DFT results

According to r²SCAN+rVV10, one Sc atom on free-standing monolayer 1H-WS2 with two neighbouring S vacancies in the upper face (where it lands from above) has an electrons lost by Sc according to Bader charge analysis of 1.43 e, an atomic moment of scandium by Hirshfeld analysis of 0.35 μ_B, a N↑ − N↓ of 1 μ_B, a nearest-neighbour Sc–W distance of 2.70 Å and a nearest-neighbour Sc–S distance of 2.77 Å.
According to DFT-r2SCAN, the Sc_Ga-Liᵢ associate in wurtzite GaN (P6₃mc) (charge +1, atom: Sc with 4 N at 2.05 to 2.08 Å, part of the defect) has a ground-state Bader charge of Sc of 1.88 e.